Calculated properties

Q: What does SOGGA give for a two-dimensional (2D) nanosheet of Mn2SSe2 (bilayer, 0° twist, Se atop S)?
A: The density of states within about 0.2 eV of the Fermi energy is 0.449 states/eV per atom, the spin polarisation near the Fermi level is 29.45 % and the max. atomic spin moment ms is 3.735 Bohr magnetons.